Hf(CpH)(NH2)Cl2 adsorbed on Hf/N-terminated HfN(100) / rev-vdW-DF2 / d$_{max}$(C-C) within the adsorbate 1.54 Å / intra-adsorbate Hf–Cl bond length 2.64 Å / intra-adsorbate Hf–N bond length 2.21 Å